Within ωB97M-V//ωB97X-D3(BJ), gaseous NH2Br (name: bromoamine) is found to have a Br 4p character of the excess-electron orbital in the fragmented anion of 95 % and a ⟨r²⟩^(1/2) of the extra electron's orbital in the dissociated anion of 1.5 Å.

Within ωB97M-V//ωB97X-D3(BJ), gaseous HOBr (name: hypobromous acid) is found to have a Br 4p character of the excess-electron orbital in the fragmented anion of 99 % and a ⟨r²⟩^(1/2) of the extra electron's orbital in the dissociated anion of 1.4 Å.

gaseous COBr (name: bromooxocarbon) was studied in ωB97M-V//ωB97X-D3(BJ), where its Br 4p character of the excess-electron orbital in the fragmented anion equals 96 % and its ⟨r²⟩^(1/2) of the extra electron's orbital in the dissociated anion equals 1.4 Å.